Calculated properties

amorphous Al2O3 with 7.2 OH per nm², carrying the product of O-H* + Ru(C6H6)(chd) → O-Ru(C6H6)(chd·H)*, reaction Ru(C6H6)(chd·H)* + H2 → RuH(C6H6)* + chd·H2, 1.11 nm² cell, gas at 10 Pa by transition-state theory on optB88-vdW//r2SCAN+rVV10 (remark: not checked against measurements; a higher saddle may lie on the way; a lower path may exist; one patch of a glass that a learned potential made; the slab has a lower form) -> common logarithm of the forward reaction rate coefficient (per second, from the adsorbed state) at 250 °C 4.2
Cu2O(100) with 5.6 bridging OH per nm² (a model of copper's native oxide), carrying the product of O-H* + Ru(dmpd)2 → O-Ru(dmpd)* + Hdmpd, H2 adsorbed, 1.43 nm² supercell, gas pressure 10 Pa by transition-state theory on r2SCAN+rVV10 (remark: not checked against measurements; a bond of the adsorbed molecule is much longer than in the gas; the precursor's own reaction is doubtful; the reference surface relaxed to a lower form) -> log10(equilibrium coverage) of the molecularly adsorbed species at 250 °C, as a fraction of sites and with reactions neglected -9.0
clean (0001) surface of ruthenium, reaction CH3O3S* + H2O → MeSO3H + OH* at a full inhibitor layer of methanesulfonic acid (bound by MeSO3H → CH3SO3* + ½ H2; 5.7 per nm²), 1.57 nm² supercell by rev-vdW-DF2//r2SCAN+rVV10 (remark: r2SCAN+rVV10 missed its lab check on layers' densities and losses; the reference surface relaxed to a lower form; the top comes before the co-reactant splits) -> activation energy Ea referenced to the adsorbed state 2.66 eV, ΔE‡ relative to the separated reactants 2.18 eV
hydroxylated monoclinic ZrO2(-111), with 4.5 bridging OH per nm², carrying the product of O-H* + Ru(dmpd)2 → O-Ru(dmpd)* + Hdmpd, reaction Ru(dmpd)* + H2 → RuH* + Hdmpd, 1.33 nm² supercell by r2SCAN+rVV10 (remark: not checked against measurements; a structure isn't fully relaxed; the precursor's own reaction is doubtful) -> energy of the separated products relative to the separated reactants 3.31 eV, E_des of the gaseous product 3.21 eV
OH-terminated amorphous HfO2 (6.7 OH nm⁻²), (cyclopentadienyl)tris(dimethylamido)hafnium adsorbed on a full inhibitor layer of 1-hexyne (bound by BuCCH + OH* → C6H9* + H2O; 5.0 per nm²), 1.19 nm² supercell by transition-state theory on rev-vdW-DF2//r2SCAN+rVV10 (remark: not checked against measurements; one patch of a glass that a learned potential made; with estimated vibrations) -> activation energy of non-dissociative desorption at 250 °C (Arrhenius) 0.64 eV, log10(k_des/s⁻¹) for molecular desorption at 150 °C 11.5, log10(k_des/s⁻¹) for molecular desorption at 250 °C 13.0
clean (100) surface of TiN, reaction [C6H5N]H* + ZnEt2 → [C6H5N]ZnEt* + C2H6 (ZnEt2 = diethylzinc) at a full inhibitor layer of aniline (bound by aniline → C6H6N* + ½ H2; 4.5 per nm²), less one molecule per cell,, 1.78 nm² supercell, gas pressure 10 Pa by transition-state theory on optB88-vdW//r2SCAN+rVV10 (remark: not checked against measurements; with estimated vibrations) -> log10 of the reactive sticking probability at 250 °C -11.8
amorphous SiO2 with an OH density of 4.1 per nm², holding the product of O-H* + WCl5 → O-WCl4* + HCl, H2 adsorbed, 1.45 nm² supercell by r2SCAN+rVV10 (remark: one patch of a glass that a learned potential made; the precursor's own reaction is doubtful; the slab has a lower form) -> change in the surface-normal dipole moment per cell on adsorption, positive if its positive end is on the vacuum side 0.00 e Å, zero-point correction to the adsorption energy, ΔE_ZPE 0.05 eV, ΔS_ads (harmonic, 250 °C, 1 bar) -66 J/(mol K)
Cl-capped silicon (100)-(2×1) surface, one Cl on each atom of the dimers, reaction Cl* + HfCp(NMe2)3 → NMe2* + Hf(C5H5)Cl(NMe2)2 (HfCp(NMe2)3 = (cyclopentadienyl)tris(dimethylamido)hafnium), 1.18 nm² supercell, gas pressure 10 Pa by transition-state theory on HSE06-D3(BJ)//r2SCAN+rVV10 (remark: r2SCAN+rVV10 missed its lab check on sticking probabilities; a lower path may exist; an electron probably moves on adsorption) -> kB T² d ln k/dT for the reaction from the adsorbed state at 250 °C 1.36 eV, common logarithm of the forward reaction rate coefficient (per second, from the adsorbed state) at 250 °C -2.2
W(110) with a (2×1) array of threefold-coordinated O adatoms at a coverage of 0.5 ML, MoO2Cl2 adsorbed on a full inhibitor layer of (dimethylamino)trimethylsilane (bound by SiMe3(NMe2) → SiC3H9* + C2H6N*; 1.2 per nm²), less one molecule per cell,, 1.70 nm² supercell by r2SCAN+rVV10 (remark: not checked against measurements) -> energy of molecular adsorption, with negative values meaning bound -2.38 eV
a-MoO3 surface (4.1 OH nm⁻²) representing the native oxide of molybdenum, reaction [C2H5O]* + HfCl4 → Cl* + [C2H5O]HfCl3 at a full inhibitor layer of ethanol (bound by EtOH + OH* → C2H5O* + H2O; 3.4 per nm²), less one molecule per cell,, 1.46 nm² supercell, gas pressure 10 Pa by transition-state theory on ωB97M-V//r2SCAN+rVV10 (remark: not checked against measurements; no saddle was found; one patch of a glass that a learned potential made; the products lie above the transition state; with estimated vibrations) -> log10 of the one-way (forward) rate per site in s⁻¹ at 250 °C, with no reverse reaction 4.1
clean (111) surface of copper, reaction Al(iBu)3 → AlC8H18* + C4H8* + H* (in which further bonds part too; Al(iBu)3 = triisobutylaluminium), 1.48 nm² supercell by optB88-vdW//r2SCAN+rVV10 (remark: not checked against measurements; other bonds change too) -> reaction energy to the adsorbed products relative to the separated reactants (annealed surface) -1.65 eV
bare W(110) versus amorphous Si3N4 with 4.3 NH2 and 4.3 NH per nm², initial uptake of WF6 with no inhibitor, precursor at 10 Pa by transition-state theory on rev-vdW-DF2//r2SCAN+rVV10 (no better than guessing on published processes) (remark: this method missed its lab check on sticking probabilities; first steps on ideal surfaces, not a film's selectivity; one patch of a glass that a learned potential made; the slab has a lower form; this approach missed its lab check on selectivity) -> log10 of the uptake rate ratio of W(110) to Si3N4 at 250 °C 0.7, log10 of the uptake rate ratio of W(110) to Si3N4 at 400 °C 1.2, log10 of the uptake rate ratio of W(110) to Si3N4 at 550 °C 1.4
H/Si0.5Ge0.5(100)-(2×1) (two H per dimer, one on each atom), reaction Si-H* + B2H6 → Si-B2H5* + H2, 1.22 nm² supercell, gas pressure 10 Pa by transition-state theory on ωB97M-V//r2SCAN+rVV10 (remark: r2SCAN+rVV10 missed its lab check on sticking probabilities; an approximate top, which may be no true saddle; one random arrangement of the alloy; with estimated vibrations) -> common logarithm of the forward reaction rate coefficient (per second, from the adsorbed state) at 250 °C -6.0
bare Mo(110), MoO2Cl2 adsorbed on a full inhibitor layer of butanethiol (bound by BuSH → C4H9S* + ½ H2; 5.9 per nm²), less one molecule per cell,, 1.54 nm² cell by transition-state theory on rev-vdW-DF2//r2SCAN+rVV10 (remark: not checked against measurements; it binds more strongly between the inhibitors; the adsorbed precursor is ionized, so this holds only at about one per cell; with estimated vibrations) -> activation energy of non-dissociative desorption at 400 °C (Arrhenius) 0.60 eV, log10(k_des/s⁻¹) for molecular desorption at 250 °C 10.6, log10(k_des/s⁻¹) for molecular desorption at 400 °C 11.9, log10(k_des/s⁻¹) for molecular desorption at 550 °C 12.7
amorphous Si3N4 with 4.3 NH2 and 4.3 NH per 100 Å² of surface, reaction N-H* + Ru(EtCp)(dmpd) → N-Ru(dmpd)* + EtCpH (Ru(EtCp)(dmpd) = (2,4-dimethylpentadienyl)(ethylcyclopentadienyl)ruthenium) at a full inhibitor layer of acetic acid (bound by AcOH + NH2* → C2H3O2* + NH3; 4.3 per nm²), less one molecule per cell,, 1.16 nm² supercell, gas pressure 10 Pa by transition-state theory on rev-vdW-DF2//r2SCAN+rVV10 (remark: not checked against measurements; a spectator ligand has slipped on or left its metal; its edge-sharing tetrahedra may be unusually reactive; one patch of a glass that a learned potential made; the slab has a lower form; with estimated vibrations) -> decadic logarithm of the reverse reaction rate constant, k in s⁻¹, at 250 °C 9.3
bare Pt(111), reaction [C4H7O]* + MoO2Cl2 → Cl* + [C4H7O]MoO2Cl* at a full inhibitor layer of butanal (bound by butanal → C4H7O* + ½ H2; 5.4 per nm²), less one molecule per cell,, 1.67 nm² cell by optB88-vdW//r2SCAN+rVV10 (remark: not checked against measurements; the reference layer relaxed to a lower form) -> reaction energy from the separated reactants to the adsorbed products 0.13 eV
bare WC(0001), ending in W, reaction MoO2Cl2 → MoOCl* + O* + Cl* (in which further bonds part too), 0.88 nm² cell, gas at 10 Pa by transition-state theory on r2SCAN+rVV10 (remark: this method missed its lab check on sticking probabilities; a bond of the adsorbed molecule is much longer than in the gas; a lower path may exist; a lower, reacted state exists; a structure isn't fully relaxed; other bonds change too; with estimated vibrations) -> log10 of the net rate per site in s⁻¹ at 150 °C, for this reaction in the absence of competing ones -2.7, log10 of the net rate per site in s⁻¹ at 250 °C, for this reaction in the absence of competing ones 0.2, log10 of the net rate per site in s⁻¹ at 350 °C, for this reaction in the absence of competing ones 2.2, log10 of the net rate per site in s⁻¹ at 450 °C, for this reaction in the absence of competing ones 3.5
bare Co(0001), reaction Hf(NMe2)4 → C8H23HfN4* + H* (by C-H scission; Hf(NMe2)4 = tetrakis(dimethylamido)hafnium) at a full inhibitor layer of butanal (bound by butanal → C4H7O* + ½ H2; 6.1 per nm²), 1.47 nm² cell, gas at 10 Pa by transition-state theory on rev-vdW-DF2//r2SCAN+rVV10 (remark: not checked against measurements; a structure isn't fully relaxed; from a constrained structure, not a true saddle; the inhibitors move aside, over an unknown barrier; with estimated vibrations) -> kB T² d ln k/dT for the reaction from the adsorbed state at 250 °C 5.38 eV, common logarithm of the forward reaction rate coefficient (per second, from the adsorbed state) at 250 °C -41.9, log10 of the reactive sticking probability at 250 °C -57.2
wurtzite ZnO(0001) surface hydroxylated with 5.6 OH/nm² at bridging sites, reaction [C6H6N]* + Ru(EtCp)2 → EtCp* + [C6H6N]Ru(EtCp) (Ru(EtCp)2 = bis(ethylcyclopentadienyl)ruthenium) at a full inhibitor layer of aniline (bound by aniline + OH* → C6H6N* + H2O; 4.9 per nm²), 1.44 nm² supercell, gas pressure 10 Pa by transition-state theory on optB88-vdW//r2SCAN+rVV10 (remark: not checked against measurements; a surface atom is drawn up, over an unknown barrier; from a constrained structure, not a true saddle; the polar slab has an unscreened field; with estimated vibrations) -> kB T² d ln k/dT for the reaction from the adsorbed state at 250 °C 5.51 eV, common logarithm of the forward reaction rate coefficient (per second, from the adsorbed state) at 250 °C -39.5, log10 of the reactive sticking probability at 250 °C -49.4
OH-terminated amorphous Ta2O5 (4.7 OH nm⁻²), reaction O-H* + Ru(cymene)(chd) → O-Ru(cymene)(chd·H)* (Ru(cymene)(chd) = (1,3-cyclohexadiene)(p-cymene)ruthenium), 1.27 nm² supercell by HSE06-D3(BJ)//r2SCAN+rVV10 (remark: r2SCAN+rVV10 missed its lab check on barriers; a lower path may exist; one patch of a glass that a learned potential made; the slab has a lower form) -> activation energy Ea referenced to the adsorbed state 1.04 eV, ΔE‡ relative to the separated reactants -0.68 eV
bare molybdenum(110) versus amorphous HfO2, OH coverage 6.7 nm⁻², initial uptake of (cyclopentadienyl)indium with no inhibitor, precursor partial pressure 10 Pa by transition-state theory on optB88-vdW//r2SCAN+rVV10 (no better than guessing on published processes) (remark: r2SCAN+rVV10 missed its lab check on sticking probabilities; first steps on ideal surfaces, not a film's selectivity; one patch of a glass that a learned potential made; the limits are for a further step that takes 1 s or no time; this approach missed its lab check on selectivity; uptake on Mo(110) may be too high) -> lower limit of log10 of the uptake-rate ratio Mo(110)/HfO2 at 150 °C 0.7, lower limit of log10 of the uptake-rate ratio Mo(110)/HfO2 at 250 °C 1.3, log10(uptake rate on Mo(110) / uptake rate on HfO2) at 150 °C, upper limit 1.9, log10(uptake rate on Mo(110) / uptake rate on HfO2) at 250 °C, upper limit 2.3
amorphous WO3 with a surface OH density of 4.1 per nm², a proxy for native tungsten oxide, with the product of O-H* + MoOF4 → O-MoOF3* + HF in place, reaction MoOF3* + H2 → MoHOF2* + HF, 1.46 nm² supercell, gas pressure 10 Pa by transition-state theory on optB88-vdW//r2SCAN+rVV10 (remark: not checked against measurements; one patch of a glass that a learned potential made; the precursor's own reaction is doubtful) -> log10 of the net rate per site in s⁻¹ at 150 °C, for this reaction in the absence of competing ones -14.6, log10 of the net rate per site in s⁻¹ at 250 °C, for this reaction in the absence of competing ones -10.8, log10 of the net rate per site in s⁻¹ at 350 °C, for this reaction in the absence of competing ones -8.3, log10 of the net rate per site in s⁻¹ at 450 °C, for this reaction in the absence of competing ones -6.6
clean c-TaN(100), distorted, reaction [C4H12NSi]* + Ta(NMe2)5 → NMe2* + [C4H12NSi]Ta(NMe2)4* (Ta(NMe2)5 = pentakis(dimethylamido)tantalum) at a full inhibitor layer of bis(dimethylamino)dimethylsilane (bound by SiMe2(NMe2)2 → SiC4H12N* + C2H6N*; 1.3 per nm²), 1.54 nm² supercell by rev-vdW-DF2//r2SCAN+rVV10 (remark: not checked against measurements; from a constrained structure, not a true saddle; its electronic state is in doubt; the ideal slab's distortion is peculiar to this cell) -> ΔE‡ relative to the separated reactants 4.99 eV, activation energy Ea referenced to the adsorbed state 5.74 eV